Relaxed structures from a DFT study of the In vacancy at the In core of the Lomer edge dislocation in InP (F-43m)

They can include metastable forms and reference structures, such as a clean host or a free molecule. Learned potentials proposed many of the starting structures, and made any amorphous part.

The defect in the dipole's cell (In279P280, charge -2), relaxed in r2SCAN:
559
Lattice="20.6708 -20.9767 -2.0937 20.6722 20.9767 2.0832 0 0 16.707" pbc="T T T"
P 11.12 -5.484 -0.249
P 7.04 -5.23 -0.163
In 8.959 -6.824 -0.079
In 12.266 -1.4 -0.129
In 20.699 -18.76 -0.005
P 22.858 -17.256 -0.003
P 18.738 -17.189 -0.004
In 21.279 -12.773 -0.003
In 25.406 -12.817 -0.003
In 17.22 -12.657 0.003
In 13.135 -12.458 -0.001
P 27.556 -11.363 -0.007
P 23.361 -11.265 -0.004
P 19.292 -11.207 -0.001
P 11.025 -11.1 0
P 15.239 -11.109 0.009
In 13.165 -6.943 -0.044
In 17.259 -6.87 0.01
In 21.229 -6.741 -0.007
In 25.377 -6.733 -0.007
In 29.599 -6.667 -0.007
In 33.801 -6.669 -0.007
P 15.178 -5.479 0.03
P 19.148 -5.223 -0.007
P 23.25 -5.218 -0.007
P 27.428 -5.177 -0.007
P 35.973 -5.181 -0.009
P 31.699 -5.087 -0.007
In 16.256 -0.853 0
In 1.549 -0.761 0
In 5.669 -0.823 -0.004
In 20.452 -0.757 -0.005
In 24.68 -0.725 -0.006
In 28.945 -0.651 -0.008
In 34.432 -0.654 -0.009
In 38.688 -0.731 -0.011
P 8.958 -8.233 2.024
In 10.996 -4.129 1.986
P 9.055 -2.573 1.959
P 12.94 -2.583 2.034
In 25.641 14.27 2.019
P 20.223 -20.202 2.084
In 23.127 -15.787 2.085
In 19.014 -15.734 2.087
P 25.296 -14.34 2.078
P 21.121 -14.241 2.086
P 17.117 -14.08 2.092
In 19.316 -9.767 2.092
In 23.382 -9.762 2.085
In 27.556 -9.811 2.082
In 11.014 -9.673 2.069
In 15.212 -9.681 2.08
P 13.11 -8.298 2.072
P 17.285 -8.27 2.102
P 25.462 -8.258 2.082
P 21.324 -8.223 2.083
P 29.622 -8.228 2.081
In 7.055 -4.028 2.061
In 14.976 -4.006 2.076
In 18.901 -3.761 2.083
In 23.021 -3.73 2.082
In 27.274 -3.657 2.082
In 36.11 -3.661 2.079
In 31.693 -3.523 2.08
P 5.25 -2.284 2.081
P 16.782 -2.277 2.082
P 20.877 -2.211 2.082
P 25.046 -2.199 2.082
P 38.334 -2.205 2.078
P 29.365 -2.109 2.081
P 34.019 -2.112 2.08
In 8.527 1.947 2.06
In 13.489 1.946 2.054
In 4.207 2.186 2.094
In 17.819 2.177 2.079
In 22.009 2.223 2.083
In 26.08 2.263 2.083
In 37.298 2.258 2.079
In 33.47 2.747 2.081
In 29.909 2.751 2.08
P 11.011 3.178 2.077
P 6.482 3.566 2.069
P 15.545 3.555 2.062
P 19.843 3.715 2.08
P 23.97 3.795 2.083
P 27.804 4.077 2.083
P 35.576 4.073 2.08
P 31.691 4.467 2.082
In 8.948 7.999 2.088
In 13.101 7.998 2.086
In 17.317 8.16 2.084
In 21.459 8.228 2.082
In 25.516 8.344 2.084
In 29.586 8.521 2.082
P 11.025 9.59 2.086
P 15.166 9.612 2.085
P 19.364 9.716 2.082
P 23.45 9.801 2.077
P 27.499 9.892 2.085
In 17.363 14.246 2.085
In 21.541 14.251 2.081
P 19.496 15.755 2.082
P 23.624 15.77 2.075
P 11.014 -5.507 4.118
In 9.64 -1.247 4.121
In 23.466 11.278 4.146
In 27.532 11.344 4.141
P 25.495 12.807 4.111
In 20.699 -18.76 4.173
P 22.862 -17.264 4.17
P 18.737 -17.191 4.174
In 21.273 -12.77 4.174
In 25.41 -12.829 4.169
In 17.199 -12.636 4.173
In 13.12 -12.438 4.17
P 27.556 -11.367 4.168
P 23.363 -11.272 4.171
P 19.284 -11.204 4.18
P 11.016 -11.067 4.164
P 15.218 -11.08 4.172
In 8.947 -6.899 4.165
In 13.086 -6.895 4.166
In 17.192 -6.82 4.17
In 21.213 -6.739 4.17
In 25.371 -6.733 4.169
In 29.595 -6.668 4.168
In 33.793 -6.67 4.168
P 6.932 -5.417 4.167
P 15.106 -5.421 4.167
P 19.132 -5.225 4.171
P 23.243 -5.222 4.169
P 27.424 -5.178 4.169
P 35.961 -5.182 4.167
P 31.693 -5.087 4.168
In 12.38 -1.246 4.158
In 5.705 -0.858 4.17
In 1.555 -0.762 4.177
In 16.322 -0.844 4.175
In 20.482 -0.755 4.173
In 24.694 -0.724 4.172
In 28.95 -0.65 4.17
In 34.431 -0.653 4.168
In 38.688 -0.731 4.167
P 7.926 0.588 4.164
P 14.097 0.592 4.165
P 3.747 0.734 4.175
P 18.289 0.74 4.171
P 22.486 0.782 4.173
P 36.693 0.848 4.168
P 26.688 0.855 4.173
P 30.571 1.376 4.17
P 32.807 1.373 4.171
In 11.019 4.779 4.172
In 6.671 5.067 4.165
In 15.371 5.065 4.158
In 19.592 5.195 4.169
In 23.704 5.257 4.173
In 27.694 5.508 4.171
In 35.689 5.501 4.17
In 31.692 5.816 4.171
P 8.924 6.422 4.172
P 13.119 6.419 4.17
P 17.419 6.636 4.165
P 21.597 6.748 4.168
P 25.602 6.914 4.173
P 29.591 7.139 4.174
P 33.795 7.136 4.173
In 11.027 11.156 4.176
In 15.172 11.164 4.174
In 19.355 11.22 4.171
P 13.104 12.747 4.174
P 17.268 12.718 4.171
P 21.414 12.765 4.166
In 19.69 17.241 4.173
In 23.81 17.223 4.173
P 21.826 18.761 4.172
In 25.525 8.368 6.249
P 23.451 9.816 6.239
P 27.504 9.932 6.235
In 25.524 14.159 6.249
P 20.224 -20.205 6.259
In 23.126 -15.789 6.255
In 19.005 -15.727 6.259
P 25.294 -14.34 6.261
P 21.119 -14.245 6.258
P 17.107 -14.069 6.26
In 23.376 -9.762 6.255
In 27.552 -9.811 6.255
In 11.018 -9.678 6.262
In 15.207 -9.675 6.261
In 19.295 -9.745 6.259
P 8.929 -8.293 6.263
P 13.109 -8.293 6.261
P 25.457 -8.258 6.257
P 17.264 -8.24 6.26
P 21.318 -8.221 6.258
P 29.618 -8.228 6.256
In 11.009 -4.129 6.262
In 7.052 -4.003 6.264
In 14.987 -4.008 6.261
In 18.91 -3.76 6.26
In 23.026 -3.733 6.259
In 27.277 -3.659 6.258
In 36.108 -3.663 6.255
In 31.692 -3.525 6.257
P 9.068 -2.573 6.262
P 12.963 -2.587 6.262
P 5.236 -2.283 6.263
P 16.796 -2.279 6.261
P 20.887 -2.213 6.26
P 25.05 -2.201 6.259
P 38.331 -2.205 6.255
P 29.366 -2.11 6.257
P 34.017 -2.113 6.256
In 8.515 1.977 6.263
In 13.528 1.989 6.262
In 4.211 2.173 6.264
In 17.837 2.186 6.262
In 22.019 2.229 6.263
In 26.084 2.267 6.261
In 37.296 2.258 6.257
In 33.469 2.749 6.26
In 29.909 2.753 6.259
P 11.021 3.18 6.263
P 6.47 3.581 6.264
P 15.577 3.586 6.262
P 19.857 3.727 6.264
P 23.977 3.803 6.265
P 27.806 4.083 6.263
P 35.574 4.074 6.26
P 31.691 4.469 6.262
In 8.947 7.991 6.262
In 13.102 7.989 6.262
In 17.312 8.146 6.26
In 21.463 8.234 6.252
In 29.583 8.543 6.253
P 11.025 9.584 6.262
P 15.165 9.607 6.261
P 19.358 9.709 6.258
In 17.345 14.24 6.261
In 21.503 14.238 6.259
P 19.469 15.752 6.26
P 23.58 15.75 6.256
In 20.698 -18.761 8.346
P 22.858 -17.258 8.343
P 18.736 -17.192 8.345
In 21.271 -12.77 8.342
In 25.402 -12.815 8.341
In 17.197 -12.635 8.347
P 27.553 -11.362 8.344
P 23.355 -11.264 8.344
P 19.283 -11.204 8.338
P 15.217 -11.079 8.349
In 21.214 -6.741 8.348
In 25.371 -6.734 8.346
In 29.594 -6.669 8.345
In 33.793 -6.671 8.344
P 19.133 -5.226 8.349
P 23.243 -5.222 8.347
P 27.424 -5.179 8.347
P 35.961 -5.182 8.344
P 31.693 -5.087 8.345
In 16.321 -0.844 8.348
In 20.482 -0.757 8.348
In 24.694 -0.726 8.347
In 28.949 -0.652 8.346
In 34.43 -0.655 8.345
In 38.688 -0.733 8.343
P 22.485 0.78 8.349
P 36.692 0.845 8.343
P 26.688 0.853 8.348
P 30.57 1.374 8.345
P 32.806 1.37 8.346
In 23.713 5.276 8.349
In 27.694 5.522 8.347
In 35.679 5.512 8.344
In 31.685 5.827 8.346
P 25.609 6.941 8.348
P 29.587 7.159 8.346
P 33.786 7.151 8.345
In 11.023 11.155 8.349
In 15.164 11.162 8.349
In 19.34 11.215 8.347
In 23.423 11.238 8.348
In 27.503 11.305 8.347
P 13.098 12.746 8.35
P 17.256 12.716 8.349
P 25.45 12.745 8.347
P 21.395 12.756 8.348
In 19.686 17.24 8.349
In 23.8 17.209 8.347
P 21.825 18.758 8.348
In 13.12 -12.438 8.353
P 11.016 -11.067 8.36
In 8.948 -6.899 8.361
In 13.086 -6.896 8.357
In 17.192 -6.82 8.35
P 11.014 -5.507 8.406
P 6.933 -5.417 8.36
P 15.106 -5.421 8.355
In 9.64 -1.247 8.403
In 12.38 -1.246 8.366
In 5.705 -0.859 8.357
In 1.556 -0.764 8.353
P 7.926 0.588 8.362
P 14.097 0.591 8.36
P 3.747 0.734 8.353
P 18.289 0.739 8.351
In 11.019 4.78 8.353
In 6.67 5.068 8.361
In 15.374 5.067 8.365
In 19.6 5.205 8.353
P 8.923 6.422 8.354
P 13.12 6.42 8.354
P 17.422 6.639 8.358
P 21.604 6.766 8.351
P 20.219 -20.202 10.436
In 23.122 -15.785 10.431
In 19.011 -15.734 10.431
P 25.281 -14.322 10.43
P 21.117 -14.239 10.432
P 17.114 -14.079 10.428
In 19.315 -9.768 10.427
In 23.38 -9.761 10.434
In 27.555 -9.81 10.433
In 15.212 -9.681 10.442
P 17.285 -8.271 10.419
P 25.46 -8.257 10.435
P 21.322 -8.222 10.436
P 29.621 -8.226 10.434
In 14.977 -4.006 10.447
In 18.902 -3.763 10.437
In 23.021 -3.732 10.435
In 27.274 -3.658 10.435
In 36.11 -3.662 10.432
In 31.693 -3.525 10.434
P 5.25 -2.284 10.446
P 16.783 -2.279 10.44
P 20.877 -2.213 10.438
P 25.046 -2.2 10.436
P 38.334 -2.206 10.432
P 29.364 -2.11 10.435
P 34.019 -2.114 10.434
In 4.208 2.184 10.435
In 17.821 2.18 10.441
In 22.011 2.228 10.435
In 26.08 2.267 10.434
In 37.295 2.258 10.43
In 33.467 2.748 10.433
In 29.907 2.753 10.431
P 11.011 3.179 10.448
P 19.844 3.72 10.44
P 23.971 3.801 10.433
P 27.803 4.082 10.431
P 35.572 4.074 10.428
P 31.689 4.469 10.429
In 8.945 8 10.437
In 13.1 7.998 10.439
In 17.318 8.161 10.441
In 21.466 8.238 10.447
In 25.526 8.369 10.446
In 29.583 8.544 10.44
P 11.023 9.59 10.438
P 15.165 9.612 10.44
P 19.364 9.718 10.441
In 17.345 14.24 10.438
In 21.502 14.238 10.436
In 25.525 14.159 10.445
P 19.469 15.752 10.437
P 23.58 15.75 10.438
In 11.014 -9.673 10.456
P 13.11 -8.297 10.451
P 8.958 -8.233 10.501
In 10.996 -4.129 10.538
In 7.055 -4.029 10.466
P 12.941 -2.584 10.489
In 8.527 1.947 10.465
In 13.49 1.946 10.469
P 6.482 3.566 10.458
P 15.545 3.556 10.461
P 23.453 9.818 10.458
P 27.504 9.933 10.459
P 9.055 -2.573 10.565
In 20.693 -18.758 12.524
P 22.848 -17.251 12.523
P 18.733 -17.187 12.523
In 21.278 -12.773 12.522
In 25.405 -12.816 12.522
In 17.219 -12.657 12.517
In 13.134 -12.458 12.524
P 27.555 -11.361 12.522
P 23.36 -11.264 12.523
P 19.291 -11.207 12.52
P 11.025 -11.1 12.524
P 15.239 -11.109 12.513
In 17.258 -6.871 12.511
In 21.228 -6.742 12.526
In 25.376 -6.734 12.524
In 29.599 -6.667 12.523
In 33.801 -6.668 12.522
P 15.178 -5.479 12.492
P 19.148 -5.224 12.528
P 23.25 -5.219 12.525
P 27.427 -5.177 12.524
P 35.973 -5.181 12.522
P 31.699 -5.087 12.522
In 16.258 -0.852 12.522
In 1.549 -0.762 12.53
In 5.67 -0.824 12.531
In 20.453 -0.756 12.523
In 24.68 -0.724 12.523
In 28.944 -0.651 12.523
In 34.431 -0.654 12.521
In 38.687 -0.731 12.52
P 18.239 0.723 12.53
P 3.718 0.759 12.524
P 22.463 0.777 12.524
P 36.691 0.847 12.519
P 26.678 0.852 12.523
P 30.568 1.375 12.52
P 32.804 1.371 12.521
In 11.011 4.796 12.527
In 6.655 5.097 12.523
In 15.372 5.085 12.529
In 19.589 5.198 12.528
In 23.702 5.258 12.524
In 27.693 5.508 12.522
In 35.687 5.502 12.517
In 31.69 5.816 12.519
P 8.917 6.434 12.527
P 13.115 6.43 12.528
P 17.422 6.646 12.53
P 21.596 6.75 12.529
P 25.601 6.914 12.522
P 29.59 7.139 12.518
P 33.793 7.136 12.516
In 11.026 11.159 12.527
In 15.172 11.167 12.528
In 19.357 11.225 12.529
P 13.103 12.749 12.528
P 17.268 12.72 12.529
P 21.416 12.767 12.532
In 19.69 17.24 12.526
In 23.81 17.222 12.522
P 21.826 18.76 12.524
In 13.165 -6.943 12.568
In 8.959 -6.823 12.605
P 7.932 0.547 12.572
P 13.961 0.495 12.579
In 23.468 11.28 12.551
In 27.532 11.345 12.553
P 25.497 12.809 12.584
P 7.042 -5.229 12.691
In 12.269 -1.401 12.653
P 11.121 -5.484 12.773
In 9.48 -1.44 12.859
P 20.219 -20.201 14.612
In 23.123 -15.786 14.614
In 19.012 -15.732 14.613
P 25.282 -14.322 14.614
P 21.119 -14.239 14.614
P 17.116 -14.076 14.614
In 19.325 -9.77 14.613
In 23.387 -9.764 14.613
In 27.558 -9.81 14.612
In 11.026 -9.71 14.616
In 15.264 -9.738 14.615
P 13.157 -8.384 14.615
P 8.938 -8.327 14.616
P 17.297 -8.27 14.614
P 25.465 -8.257 14.612
P 21.332 -8.224 14.613
P 29.623 -8.226 14.611
P 10.991 -4.229 14.615
In 15.027 -4.154 14.614
In 18.86 -3.76 14.614
In 23.002 -3.73 14.612
In 27.268 -3.656 14.612
In 36.123 -3.661 14.609
In 7.577 -3.495 14.618
In 31.695 -3.523 14.611
P 12.805 -3.001 14.616
P 5.342 -2.264 14.617
P 16.698 -2.295 14.614
P 20.843 -2.216 14.612
P 25.031 -2.2 14.612
P 38.355 -2.209 14.609
P 29.361 -2.11 14.611
P 34.027 -2.114 14.61
In 8.469 2.016 14.616
In 13.481 2.002 14.615
In 4.194 2.188 14.617
In 17.811 2.182 14.614
In 22.004 2.224 14.613
In 26.077 2.263 14.612
In 37.295 2.258 14.607
In 33.467 2.747 14.61
In 29.907 2.75 14.609
P 10.991 3.201 14.616
P 6.439 3.614 14.617
P 15.548 3.577 14.615
P 19.838 3.715 14.615
P 23.967 3.795 14.612
P 27.802 4.076 14.61
P 35.573 4.073 14.607
P 31.689 4.466 14.609
In 8.946 8.002 14.616
In 13.1 8.001 14.616
In 17.317 8.163 14.616
In 21.458 8.23 14.615
In 25.516 8.344 14.611
In 29.586 8.521 14.61
P 11.024 9.593 14.616
P 15.166 9.615 14.617
P 19.364 9.718 14.616
P 23.45 9.802 14.619
P 27.499 9.892 14.608
In 17.364 14.246 14.616
In 21.542 14.252 14.618
P 19.496 15.755 14.617
P 23.625 15.77 14.621
In 25.642 14.271 14.677
In 9.477 -1.442 16.37
P 7.932 0.547 16.661
P 13.96 0.495 16.652
P 18.238 0.721 16.696
P 3.718 0.76 16.712
P 22.462 0.775 16.7
P 36.692 0.848 16.697
P 26.678 0.851 16.7
P 30.57 1.375 16.698
P 32.806 1.371 16.699
In 11.012 4.795 16.705
In 6.656 5.097 16.71
In 15.372 5.085 16.701
In 19.59 5.197 16.702
In 23.703 5.257 16.701
In 27.693 5.505 16.7
In 35.692 5.501 16.697
In 31.694 5.814 16.699
P 8.918 6.434 16.706
P 13.116 6.43 16.704
P 17.423 6.646 16.702
P 21.596 6.749 16.701
P 25.602 6.912 16.701
P 29.591 7.135 16.7
P 33.797 7.134 16.698
In 11.028 11.159 16.706
In 15.173 11.168 16.705
In 19.355 11.226 16.703
In 23.447 11.261 16.702
In 27.507 11.285 16.7
P 13.105 12.749 16.705
P 17.269 12.722 16.704
P 21.414 12.768 16.702
P 25.486 12.765 16.701
In 19.725 17.248 16.703
In 23.898 17.236 16.702
P 21.881 18.753 16.702
